crystal & space group & system & functional & remark & result \\
\hline
palladium silicide (PdSi) & P6$_{3}$/mmc, No. 194 & pressure: 3 GPa & OFR2 & - & electronic DOS in a window of about ±0.2 eV centered on the Fermi energy 0.454 states/eV per atom; average Fermi velocity 7.188 10⁵ m/s; enthalpy relative to the Pnma phase 161.8 meV per atom \\
L10 VIr & P4/mmm & - & r2SCAN & - & electronic DOS in a window of about ±0.2 eV centered on the Fermi energy 1.035 states/eV per atom; average Fermi velocity 4.559 10⁵ m/s; G$_{VRH}$ 130.1 GPa; Young's modulus (Voigt–Reuss–Hill average) 340.6 GPa; elastic constant C$_{11}$ 527.1 GPa; elastic constant C$_{12}$ 136.9 GPa \\
LaPd4Zn & F-43m & - & LDA & - & electronic DOS in a window of about ±0.2 eV centered on the Fermi energy 0.408 states/eV per atom \\
ZrIr & P4/mmm & - & HSE06 & - & electronic DOS in a window of about ±0.2 eV centered on the Fermi energy 0.595 states/eV per atom; average Fermi velocity 6.929 10⁵ m/s \\
A15 V$_{3}$Sn & Pm$\bar{3}$n, No. 223 & (111) biaxial strain, ε = -0.5% & r2SCAN & doubtful: the average over energy may be far from the value at the Fermi level itself, and can even change the other way & electronic DOS in a window of about ±0.2 eV centered on the Fermi energy 1.419 states/eV per atom \\
ordered Mg$_{0.5}$Zn$_{0.5}$S$_{0.5}$Se$_{0.5}$ & P2/m, No. 10 & pressure: 3 GPa & vdW-DF3-opt1 & - & electronic DOS in a window of about ±0.2 eV centered on the Fermi energy 0.192 states/eV per atom \\
cerium platinum silicide (CePtSi) & I4$_{1}$md, No. 109 & pressure: 4.5 GPa & PBEsol & - & electronic DOS in a window of about ±0.2 eV centered on the Fermi energy 1.516 states/eV per atom \\
Pb-Sn compound Pb$_{5}$Sn$_{3}$ & P4/mmm, No. 123 & - & HSE06 & doubtful & electronic DOS in a window of about ±0.2 eV centered on the Fermi energy 0.369 states/eV per atom \\